Computed values

PET-OMat-S (machine-learned potential) gives Sn2Ge3S2Se3 in R3m, no. 160 a bulk modulus B of 33 GPa.
PET-OMAD-S (machine-learned potential) predicts that In2GaBP4 in I-42m has a bulk modulus B of 83 GPa.
DFT (PBEsol) predicts that Pt4Cu3Sn in I4/mmm, no. 139 has a bulk modulus B of 216 GPa.
MACE-MPA-0 (machine-learned potential) gives LaSH in P-6m2, no. 187 a bulk modulus B of 79 GPa.
HSE06 hybrid DFT gives Ti2Au2AlGa in P-4m2, no. 115 a bulk modulus B of 134 GPa.
r2SCAN meta-GGA predicts that Hf2S3 in C2/m, no. 12 has a bulk modulus B of 91 GPa.
DFT (PBEsol) predicts that CdSnTe2 in P4/mmm, no. 123 has a bulk modulus B of 52 GPa.
DFT (PBEsol) gives GdAgOTe in P4/nmm, no. 129 a bulk modulus B of 77 GPa.